First-principles data

(110) Rb8ZrMo6O24 surface (C2/m), terminated by O over Rb and 2 O, from the bulk band edges by HSE06 => electron affinity χ 2.22 eV
CdZn4Te4Se (Imm2), (152) surface, ending in CdSe over Zn4Te4, from the bulk band edges by HSE06 => electron affinity χ 3.67 eV
BiGaF6 (R-3), (01-12) surface, ending in F over 2 F, from the bulk band edges by HSE06 => electron affinity χ 2.91 eV
(010) β-NaAlO2 surface, terminated by O over NaAl, from the bulk band edges by r2SCAN => electron affinity χ 2.00 eV
(100) KNaGdNbO5 surface (P4/nmm), terminated by 2 O over KNaGdNbO, from the bulk band edges by HSE06 => electron affinity χ -0.03 eV
cubic BaSnO3 (Pm-3m), (110) surface, ending in half a plane of O over BaSnO, from the bulk band edges by r2SCAN => electron affinity χ 5.22 eV; vs observed: BaSnO3 (Pm-3m): electron affinity 3.91 eV
(111) Cs2KMn3F12 surface (C2/c), terminated by CsF (out of CsF2) over F, CsF (out of CsF2) and F, from the bulk band edges by r2SCAN+U => electron affinity χ 4.25 eV
huntite (CaMg3(CO3)4), (10-11)-oriented surface, terminated by O over O and C, from the bulk band edges by HSE06 => electron affinity χ 0.95 eV